First-principles data

## Cu impurity at the Σ19 (331)/[1-10] symmetric tilt boundary of fcc Al, GB solute coverage = 1.15 atoms nm⁻²
RPBE results
remark: the same calculation in r2SCAN missed its lab check
solute segregation energy from its most stable site in bulk Al to the most favourable segregation site (negative for exothermic segregation): -0.29 eV

## Cu migration along the Ti-terminated Al(111)/TiN(111) coincidence interface, 13:12 supercell match, relative rotation 16.1°, with the strain (-1.7% and -1.7%) applied to TiN
RPBE results
remark: the same calculation in r2SCAN missed its lab check; an idealized interface
segregation energy relative to the most stable site in bulk Al (negative = favourable): -0.13 eV